r2SCAN+rVV10 gives Cs$_2$Li$_2$NpS$_4$ [C2/m, #12] a principal EFG component V$_{zz}$ at the Cs site of -7.91 ×10²¹ V/m², an EFG asymmetry (Cs) of 0.05, a magnitude of e²qQ/h at the Cs site of 0.656 MHz, a highest Cs NQR frequency of 0.141 MHz, a principal EFG component V$_{zz}$ at the Li site of -0.056 ×10²¹ V/m² and an EFG asymmetry (Li) of 0.94.
r²SCAN gives CaSnS$_3$ [R$\bar{3}$, #148] a principal EFG component V$_{zz}$ at the Ca site of 0.21 ×10²¹ V/m², an EFG asymmetry (Ca) of 0.00, a magnitude of e²qQ/h at the Ca site of 0.209 MHz, a highest Ca NQR frequency of 0.045 MHz, a principal EFG component V$_{zz}$ at the Sn site of 0.32 ×10²¹ V/m² and an EFG asymmetry (Sn) of 0.00.
r2SCAN+U gives CuPtGaO$_4$ [Imma, #74] a principal EFG component V$_{zz}$ at the Cu site of -0.99 ×10²¹ V/m², an EFG asymmetry (Cu) of 0.41, a magnitude of e²qQ/h at the Cu site of 5.26 MHz, a highest Cu NQR frequency of 2.70 MHz, a principal EFG component V$_{zz}$ at the Ga site of -3.78 ×10²¹ V/m² and an EFG asymmetry (Ga) of 0.92.
r2SCAN+rVV10 gives KAgTeI$_6$ [P312, #149] a principal EFG component V$_{zz}$ at the Te site of 0.63 ×10²¹ V/m², an EFG asymmetry (Te) of 0.00, a principal EFG component V$_{zz}$ at the I site of 59.3 ×10²¹ V/m², an EFG asymmetry (I) of 0.34, a magnitude of e²qQ/h at the I site of 987 MHz and a highest I NQR frequency of 290 MHz.
r2SCAN+rVV10 gives K$_3$SbI$_6$ [P2$_1$/c, #14] a principal EFG component V$_{zz}$ at the Sb site of 2.10 ×10²¹ V/m², an EFG asymmetry (Sb) of 0.18, a magnitude of e²qQ/h at the Sb site of 27.5 MHz and a highest Sb NQR frequency of 8.21 MHz.
r2SCAN+U predicts that BaAg$_2$NiF$_6$ [P2$_1$/c, #14] has a principal EFG component V$_{zz}$ at the Ag site of -6.56 ×10²¹ V/m², an EFG asymmetry (Ag) of 0.36, a principal EFG component V$_{zz}$ at the Ba site of 7.23 ×10²¹ V/m², an EFG asymmetry (Ba) of 0.67, a magnitude of e²qQ/h at the Ba site of 41.3 MHz and a highest Ba NQR frequency of 22.1 MHz.
r²SCAN gives SrRhRuO$_6$ [P312, #149] a principal EFG component V$_{zz}$ at the Ru site of 0.96 ×10²¹ V/m², an EFG asymmetry (Ru) of 0.00, a magnitude of e²qQ/h at the Ru site of 10.7 MHz, a highest Ru NQR frequency of 3.20 MHz, a principal EFG component V$_{zz}$ at the O site of -5.39 ×10²¹ V/m² and an EFG asymmetry (O) of 0.71.
r²SCAN predicts that SrNiCuIn [R3m, #160] has a principal EFG component V$_{zz}$ at the Sr site of -7.02 ×10²¹ V/m², an EFG asymmetry (Sr) of 0.00, a magnitude of e²qQ/h at the Sr site of 51.8 MHz, a highest Sr NQR frequency of 8.63 MHz, a principal EFG component V$_{zz}$ at the Ni site of 4.01 ×10²¹ V/m² and an EFG asymmetry (Ni) of 0.00.
r²SCAN gives ordered Zr$_{0.5}$Ti$_{0.5}$Ni [Amm2, #38] a principal EFG component V$_{zz}$ at the Zr site of 4.74 ×10²¹ V/m², an EFG asymmetry (Zr) of 0.57, a magnitude of e²qQ/h at the Zr site of 20.2 MHz, a highest Zr NQR frequency of 5.73 MHz, a principal EFG component V$_{zz}$ at the Ti site of -0.69 ×10²¹ V/m² and an EFG asymmetry (Ti) of 0.82.
r²SCAN predicts that HfZn$_8$ [I4/mmm, #139] has a principal EFG component V$_{zz}$ at the Hf site of -0.97 ×10²¹ V/m², an EFG asymmetry (Hf) of 0.00, a magnitude of e²qQ/h at the Hf site of 79.0 MHz and a highest Hf NQR frequency of 16.9 MHz.
r²SCAN gives Ni$_2$RhPd [Pmmm, #47] a principal EFG component V$_{zz}$ at the Ni site of -1.65 ×10²¹ V/m², an EFG asymmetry (Ni) of 0.56, a magnitude of e²qQ/h at the Ni site of 6.47 MHz, a highest Ni NQR frequency of 3.40 MHz, a principal EFG component V$_{zz}$ at the Rh site of 0.52 ×10²¹ V/m² and an EFG asymmetry (Rh) of 0.43.
r2SCAN+rVV10 predicts that RbYTe$_4$ [P4/nbm, #125] has a principal EFG component V$_{zz}$ at the Te site of 71.9 ×10²¹ V/m² and an EFG asymmetry (Te) of 0.20.